{"formula": "wurtzite-derived Mg₂PN₃", "case": "under uniaxial strain of +1.5% in the [001] direction", "xc": "MACE-MPA-0 (machine-learned potential)", "ΔE vs. the undeformed cell [meV/atom]": 1.352, "uniaxial stress σ (positive in tension) [GPa]": 2.663}
{"formula": "orthorhombic Ag₂SnSSe₂", "sg": "Cmc2₁, #36", "case": "[010]–[100] shear strain: +2.25%", "xc": "PET-MAD-S 1.6 (machine-learned potential)", "ΔE vs. the undeformed cell [meV/atom]": 0.280, "shear component of the stress tensor [GPa]": 0.150}